Calculated properties

Si-site Hf complexed with interstitial O in α-quartz SiO$_{2}$ (charge -1, spin 1/2, about C1 symmetry, nucleus: Si with 5 O at 1.65 to 1.79 Å, 1.79 Å from the atom with the most spin) was studied in r2SCAN on HSE06 geometries (remark: the isotropic part lacks core polarization), where its isotropic HFCC of ²⁹Si equals 38.0 MHz and its silicon-29 dipolar hyperfine coupling constant (A∥ − A$_{iso}$)/2 equals -1.21 MHz.
Within PBEsol on HSE06 geometries, a Ru interstitial defect in Si-I (charge +1, spin 1/2, about D2d symmetry, nucleus: Si with 4 Si at 2.33 to 2.40 Å and 1 Ru at 2.44 Å, 2.44 Å from the atom with the most spin, mean of 4 alike) (remark: the isotropic part lacks core polarization) is found to have an isotropic HFCC of ²⁹Si of -6.75 MHz and a silicon-29 dipolar hyperfine coupling constant (A∥ − A$_{iso}$)/2 of -7.61 MHz.